Simulation summary

cubic cadmium oxide (#223) / PET-OMAD-S (machine-learned potential) / min. optical phonon freq. at Γ (imag. as negative): 43.38 cm^-1
orthorhombic calcium orthostannate (#55) / GGA-PBEsol / min. optical phonon freq. at Γ (imag. as negative): 103.9 cm^-1 / orientation-averaged phonon thermal conductivity at 300 K: 9.995 W/mK / mean κ_lat of the monoisotopic crystal at T = 300 K: 10.15 W/mK
trigonal Al3Ga3S3Se2Te (#157), biaxially strained by -2% in the (0001) plane / PET-OMat-S+D3(BJ) (machine-learned potential) / min. optical phonon freq. at Γ (imag. as negative): 63.49 cm^-1
triclinic AuGaIn2O6 (#2) / r²SCAN / min. optical phonon freq. at Γ (imag. as negative): 87.00 cm^-1 / average ε_∞: 5.418 / zero-frequency electronic refractive index (directional average): 2.328
tetragonal AlGaN2 (#129), shear strain of +1.5% between the [110] and [001] directions / GGA-PBEsol / min. optical phonon freq. at Γ (imag. as negative): 157.1 cm^-1 / orientation-averaged phonon thermal conductivity at 300 K: 17.82 W/mK / 300 K lattice thermal conductivity (LTC) transverse to the c axis: 20.03 W/mK / c-axis lattice thermal conductivity at 300 K: 13.40 W/mK / mean κ_lat of the monoisotopic crystal at T = 300 K: 17.91 W/mK
tetragonal AuLa2LiO2Te2 (#115), biaxially strained by +1.5% in the (001) plane, cell otherwise fixed / r²SCAN / min. optical phonon freq. at Γ (imag. as negative): 26.56 cm^-1 / average ε_∞: 7.624 / zero-frequency electronic refractive index (directional average): 2.761
BeSnGe2P4 (I-4) / r²SCAN / min. optical phonon freq. at Γ (imag. as negative): 78.76 cm^-1
Cr4In (I4/m) / r²SCAN / min. optical phonon freq. at Γ (imag. as negative): 174.3 cm^-1
tetragonal AlCuN (#129), at 12 GPa / HSE / min. optical phonon freq. at Γ (imag. as negative): 111.6 cm^-1
Al2SnTe (I-42d) / r2SCAN+D3(BJ) / min. optical phonon freq. at Γ (imag. as negative): 61.78 cm^-1 / average ε_∞: 11.36 / zero-frequency electronic refractive index (directional average): 3.371
monoclinic Al2Cs2P2S (#12) / r²SCAN / min. optical phonon freq. at Γ (imag. as negative): 51.18 cm^-1
tetragonal Al3Mo4Ti (#139), lattice parameters set to TiCu4Al3 values / PET-OMat-S (machine-learned potential) / min. optical phonon freq. at Γ (imag. as negative): 72.61 cm^-1